Calculated properties

rVV10 predicts that Sb6S3Se2Te4 (Cm) (at 3 GPa) has a maximum distance from Te to its first-shell neighbors of 3.165 Å and a volume strain ε_V of -6.949 %.
PET-MAD-S 1.6 (machine-learned potential) predicts that Cd₂Zn₂SSe₃ (Amm2, #38) has a bulk modulus B_0 of 57 GPa.
HISS gives calcium hexafluoroplumbate (Fm3̄m, #225) (at 6 GPa) a calculated direct band gap of 7.688 eV.
r2SCAN+D3(BJ) predicts that Cd4SnGeO8 (C2/m) has a minimum optical phonon frequency ω_min at the Γ point (imaginary modes negative) of 62.81 1/cm.